DFT results

r2SCAN run on underdense amorphous InGaZnO4 of density 5.24 g/cm³, O atom (bonded to 1 In, 1 Ga and 1 Zn; 3.48 Å from the defect) at interstitial H (charge -1; as a hydroxyl; nearest metals Ga at 2.5 Å, Ga at 2.7 Å, In at 2.7 Å, Ga at 3.3 Å and Zn at 3.3 Å) (remark: such values missed their lab check; a learned potential made the glass; metals trap two of the electrons, and in HSE06 such forms are almost never as stable as charge +1; includes a lasting rearrangement of the glass) finished: ¹⁷O C_Q = 5.36 MHz, quadrupole asymmetry parameter η = 0.62